DFT results

| crystal | system | theory | remark | result |
|---|---|---|---|---|
| InGaZnO$_{4}$ quenched into the amorphous state at 270 K ps⁻¹ | Ga atom (bonded to 4 O at 1.80 to 1.91 Å), quenched, defect-free, sample ID 2 | LAK on r²SCAN geometries | such values missed their lab check; a learned potential made the glass | ⁷¹Ga NMR quadrupolar coupling parameter C_Q 20.0 MHz |
| amorphous indium gallium zinc oxide with an atomic ratio of In:Ga:Zn = 1:3:2 | Ga atom (bonded to 5 O at 1.84 to 2.08 Å) (the lower in coupling of 2 such), quenched, defect-free, sample ID 3 | LAK on r²SCAN geometries | such values missed their lab check; a learned potential made the glass; the sign means little, as η is near 1 | ⁷¹Ga NMR quadrupolar coupling parameter C_Q -11.6 MHz |
| amorphous indium gallium zinc oxide with an atomic ratio of In:Ga:Zn = 2:1:1 | Ga atom (bonded to 5 O; 3.93 Å from the defect) at interstitial H (charge +1; as a hydroxyl; nearest metals Zn at 2.3 Å, Zn at 2.3 Å, In at 2.6 Å, Ga at 2.8 Å and In at 3.0 Å) | HSE06 on r²SCAN geometries | such values missed their lab check; a learned potential made the glass | ⁷¹Ga NMR quadrupolar coupling parameter C_Q 12.1 MHz |
| indium gallium oxide (amorphous, 3 In per 1 Ga) | Ga atom (bonded to 4 O; to 5 O without the defect; 2.25 Å from the defect) at an O vacancy holding one H (charge +1; as H on metal; the missing O was bonded to 2 In and 2 Ga; nearest metals Ga at 2.0 Å, In at 2.1 Å, Ga at 2.3 Å, In at 2.7 Å and Ga at 3.3 Å) | LAK on r²SCAN geometries | such values missed their lab check; a learned potential made the glass | ⁷¹Ga NMR quadrupolar coupling parameter C_Q 35.7 MHz |
| amorphous In-Ga-Zn oxide (In:Ga:Zn = 3:1:1) | Ga atom (bonded to 4 O and 1 H; to 4 O without the defect; 2.12 Å from the defect) at interstitial H (charge -1; as H on metal; nearest metals Ga at 1.6 Å, Ga at 2.1 Å, Ga at 3.1 Å, In at 3.2 Å and In at 3.2 Å) | LAK on r²SCAN geometries | such values missed their lab check; a learned potential made the glass; usually not the lowest form at this charge | ⁷¹Ga NMR quadrupolar coupling parameter C_Q -16.1 MHz |
| amorphous In-Ga oxide (In:Ga = 1:5) | Ga atom (bonded to 4 O; 3.81 Å from the defect) at an O vacancy (charge 0; the missing O was bonded to 3 Ga; nearest metals Ga at 1.5 Å, Ga at 1.6 Å, Ga at 2.3 Å, In at 3.1 Å and Ga at 3.4 Å) | LAK on r²SCAN geometries | such values missed their lab check; a learned potential made the glass | ⁷¹Ga NMR quadrupolar coupling parameter C_Q -21.7 MHz |
| amorphous indium gallium zinc oxide with an atomic ratio of In:Ga:Zn = 1:3:6 | Ga atom (bonded to 4 O; 2.81 Å from the defect) at an O vacancy (charge +2; the missing O was bonded to 1 In, 2 Ga and 1 Zn; nearest metals Zn at 2.3 Å, In at 2.6 Å, Ga at 2.8 Å, Ga at 2.9 Å and Ga at 3.1 Å) | r2SCAN meta-GGA | such values missed their lab check; a learned potential made the glass | ⁷¹Ga NMR quadrupolar coupling parameter C_Q 24.6 MHz; η$_{Q}$ 0.58 |
| amorphous indium gallium zinc oxide with an atomic ratio of In:Ga:Zn = 4:2:3 | Ga atom (bonded to 4 O; 3.96 Å from the defect) at interstitial H (charge -1; as a hydroxyl; nearest metals Zn at 2.3 Å, Zn at 2.3 Å, Zn at 2.5 Å, In at 2.7 Å and In at 3.1 Å) | r2SCAN meta-GGA | such values missed their lab check; a learned potential made the glass; it may ionize in a larger cell; metals trap two of the electrons, and in HSE06 such forms are almost never as stable as charge +1 | ⁷¹Ga NMR quadrupolar coupling parameter C_Q 21.0 MHz; η$_{Q}$ 0.63 |
| amorphous In-Ga-Zn oxide (In:Ga:Zn = 1:1:2) | Ga atom (bonded to 4 O at 1.81 to 1.89 Å) (the higher in coupling of 2 such), defect-free, quenched sample 2 | LAK on r²SCAN geometries | such values missed their lab check; a learned potential made the glass | ⁷¹Ga NMR quadrupolar coupling parameter C_Q -11.4 MHz |
| amorphous Ga2O3 | Ga atom (bonded to 4 O at 1.83 to 1.93 Å), defect-free, quenched sample 1 | LAK on r²SCAN geometries | such values missed their lab check; a learned potential made the glass | ⁷¹Ga NMR quadrupolar coupling parameter C_Q -12.5 MHz |
| indium gallium oxide (amorphous, 1 In per 1 Ga) | Ga atom (bonded to 5 O; 3.44 Å from the defect) at interstitial H (charge -1; as H on metal; nearest metals In at 1.8 Å, Ga at 2.1 Å, In at 2.3 Å, Ga at 3.3 Å and In at 3.4 Å) | HSE06 on r²SCAN geometries | such values missed their lab check; a learned potential made the glass; usually not the lowest form at this charge | ⁷¹Ga NMR quadrupolar coupling parameter C_Q -8.8 MHz |
| amorphous indium gallium zinc oxide with an atomic ratio of In:Ga:Zn = 2:1:2 | Ga atom (bonded to 5 O at 1.87 to 2.04 Å), quenched, defect-free, sample ID 2 | r²SCAN with semicore states | such values missed their lab check; a learned potential made the glass | ⁷¹Ga NMR quadrupolar coupling parameter C_Q 14.9 MHz |
| amorphous In-Ga-Zn oxide (In:Ga:Zn = 5:1:6) | Ga atom (bonded to 4 O; 3.29 Å from the defect) at interstitial H (charge -1; as H on metal; nearest metals Zn at 1.9 Å, In at 2.0 Å, In at 2.2 Å, Zn at 3.2 Å and Ga at 3.3 Å) | HSE06 on r²SCAN geometries | such values missed their lab check; a learned potential made the glass; usually not the lowest form at this charge | ⁷¹Ga NMR quadrupolar coupling parameter C_Q 18.6 MHz |
| amorphous In-Ga-Zn oxide (In:Ga:Zn = 1:2:1) | Ga atom (bonded to 4 O; 3.18 Å from the defect) (the lower in coupling of 2 such) at interstitial H (charge +1; as a hydroxyl; nearest metals Zn at 2.5 Å, Zn at 2.5 Å, Zn at 2.5 Å, Ga at 3.2 Å and Ga at 3.2 Å) | r2SCAN meta-GGA | such values missed their lab check; a learned potential made the glass | ⁷¹Ga NMR quadrupolar coupling parameter C_Q 11.7 MHz; η$_{Q}$ 0.62 |
| amorphous indium gallium zinc oxide with an atomic ratio of In:Ga:Zn = 3:1:2 | Ga atom (bonded to 4 O; 3.85 Å from the defect) at an O vacancy holding one H (charge +1; as H on metal; the missing O was bonded to 3 In; nearest metals In at 2.1 Å, In at 2.2 Å, In at 2.6 Å, Zn at 3.3 Å and Zn at 3.5 Å) | LAK on r²SCAN geometries | such values missed their lab check; a learned potential made the glass | ⁷¹Ga NMR quadrupolar coupling parameter C_Q -8.8 MHz |
| indium gallium oxide (amorphous, 1 In per 2 Ga) | Ga atom (bonded to 4 O; 3.71 Å from the defect) at an O vacancy (charge 0; the missing O was bonded to 1 In and 2 Ga; nearest metals Ga at 1.6 Å, Ga at 1.7 Å, In at 2.2 Å, In at 3.3 Å and Ga at 3.5 Å) | r2SCAN meta-GGA | such values missed their lab check; a learned potential made the glass | ⁷¹Ga NMR quadrupolar coupling parameter C_Q -10.7 MHz; η$_{Q}$ 0.38 |
| amorphous indium gallium zinc oxide with an atomic ratio of In:Ga:Zn = 2:2:1 | Ga atom (bonded to 4 O at 1.80 to 1.90 Å), quenched, defect-free, sample ID 5 | LAK on r²SCAN geometries | such values missed their lab check; a learned potential made the glass | ⁷¹Ga NMR quadrupolar coupling parameter C_Q 27.6 MHz |
| gallium zinc oxide (amorphous, 5 Ga per 1 Zn) | Ga atom (bonded to 4 O; 3.39 Å from the defect) at interstitial H (charge +1; as a hydroxyl; nearest metals Ga at 2.4 Å, Ga at 2.6 Å, Ga at 2.6 Å, Ga at 2.8 Å and Ga at 3.4 Å) | LAK on r²SCAN geometries | such values missed their lab check; a learned potential made the glass; includes a lasting rearrangement of the glass | ⁷¹Ga NMR quadrupolar coupling parameter C_Q -10.6 MHz |
| gallium zinc oxide (amorphous, 2 Ga per 1 Zn) | Ga atom (bonded to 4 O at 1.80 to 1.93 Å), quenched, defect-free, sample ID 1 | LAK on r²SCAN geometries | such values missed their lab check; a learned potential made the glass | ⁷¹Ga NMR quadrupolar coupling parameter C_Q 17.2 MHz |